| Formula | Case | Theory | Remark | XPS chemical shift of N 1s relative to nitrogen bonded to 2 C and Sn in gaseous tetrakis(dimethylamino)tin [eV] | Initial-state N 1s binding-energy shift vs. N bound to 2 C and Sn in gas-phase TDMASn [eV] | Final-state (screening) part of the N 1s shift (relative to N bonded to 2 C and Sn in gaseous Sn(NMe2)4) [eV] |
|---|---|---|---|---|---|---|
| α-cristobalite SiO2 (101) with a trimethylsiloxy grafting density of 2.4 nm⁻² and a surface OH density of 2.4 nm⁻² | N atom (in C4H12N2Sn, which has no bond to the surface; bonded to 2 C and Sn; one of 2 alike) of reacted Sn(NMe2)4 (split into C4H12N2Sn (with no bond to the surface), C2H6N (on Si) and C3H9N (with CH3 from the slab, with no bond to the surface)), adsorption density 0.61 nm⁻² | r²SCAN ΔSCF on r²SCAN+rVV10 geometries | not checked against measurements; one of several forms of this termination; other products may be lower | -1.50 | -0.84 | -0.66 |